DFT results

Within r2SCAN, Ba2PuTaO6 (C2/m) is found to have an electron effective mass m* of 3.80 m_0.
PtGeSe4 (C2/m) was studied in r2SCAN+rVV10, where its electron effective mass m* equals 0.66 m_0.
attakolite (CaMnAl4SiO3(PO4)3(OH)5) was studied in r2SCAN+U, where its electron effective mass m* equals 1.10 m_0.
CaLuAgS3 (C2/m) was studied in r2SCAN, where its electron effective mass m* equals 0.43 m_0.
Within r2SCAN+rVV10, LiPb2BiTe4 (P2/m) is found to have an electron effective mass m* of 0.14 m_0.
Within r2SCAN, CaGaSnH (P3m1) is found to have an electron effective mass m* of 0.29 m_0.
Within r2SCAN, PtGeAs (Pbca) is found to have an electron effective mass m* of 0.79 m_0.
Ba3CaIrO6 (R-3c) was studied in r2SCAN, where its electron effective mass m* equals 5.40 m_0.
Within r2SCAN+rVV10, CsSb4O6Cl (P6/mmm) is found to have an electron effective mass m* of 0.94 m_0.
Ra2CeAg5S6 (C2/m) was studied in r2SCAN, where its electron effective mass m* equals 1.50 m_0.
Na3Y3HfS8 (R-3m) was studied in r2SCAN, where its electron effective mass m* equals 0.69 m_0.
Within r2SCAN+U+rVV10, TiNbI6 (C2/m) is found to have an electron effective mass m* of 2.30 m_0.
Li4(OH)3Cl (P21/m) was studied in r2SCAN, where its electron effective mass m* equals 0.62 m_0.
Sm7VO4Se8 (Pbam) was studied in r2SCAN, where its electron effective mass m* equals 13.00 m_0.
Within r2SCAN, strontium selenite (P21/c) is found to have an electron effective mass m* of 1.30 m_0.
Within r2SCAN+rVV10, BaZnMnTe3 (Cmcm) is found to have an electron effective mass m* of 0.38 m_0.
Co3Ta4Se12 (P-1) was studied in r2SCAN+rVV10, where its electron effective mass m* equals 0.46 m_0.
Within r2SCAN+rVV10, Ag2AlSbSe4 (P1) is found to have an electron effective mass m* of 0.66 m_0.
LiCuPuSe3 (Cmcm) was studied in r2SCAN, where its electron effective mass m* equals 11.00 m_0.
Within r2SCAN+rVV10, Na2CaNpBr8 (P2/m) is found to have an electron effective mass m* of 15.00 m_0.
Within r2SCAN, KCo2Se2 (I4/mmm) is found to have an electron effective mass m* of 7.40 m_0.
Within r2SCAN, Na3RhTi2S6 (C2/m) is found to have an electron effective mass m* of 2.90 m_0.
Na4Ba3P4 (Immm) was studied in r2SCAN+rVV10, where its electron effective mass m* equals 0.55 m_0.
Within r2SCAN+rVV10, C12H18S6 (R-3) is found to have an electron effective mass m* of 6.30 m_0.
BeGaF5 (C2/c) was studied in r2SCAN, where its electron effective mass m* equals 0.68 m_0.
Li4Mn3SnO8 (C2/m) was studied in r2SCAN+U, where its electron effective mass m* equals 4.30 m_0.
AgTiPS5 (P-1) was studied in r2SCAN+rVV10, where its electron effective mass m* equals 2.40 m_0.
Within r2SCAN+rVV10, Cs4Ho3ErSe8 (R-3m) is found to have an electron effective mass m* of 0.45 m_0.
Within r2SCAN+rVV10, C15H12Br2O3 (P-1) is found to have an electron effective mass m* of 46.00 m_0.
Ba3CdPu2O9 (P-3m1) was studied in r2SCAN, where its electron effective mass m* equals 32.00 m_0.
Sr2CuCl6 (P21/c) was studied in r2SCAN+rVV10, where its electron effective mass m* equals 18.00 m_0.
Within r2SCAN, AgIn(SO4)2 (R-3) is found to have an electron effective mass m* of 0.50 m_0.